Computed values

With DFT-HSE06, we obtain for the (100) surface plane of BaCaCdAs<sub>2</sub> [Cmc2<sub>1</sub>] (4.4 Å slab) an average nearest-neighbor distance of 2.738 Å, a slab thickness between the outermost nuclei of 6.264 Å and a shortest interatomic distance d<sub>min</sub> of 2.579 Å. With DFT-r2SCAN, we obtain for AgAu<sub>3</sub>In<sub>8</sub> [P422] a V/N of 22.2 Å3/atom.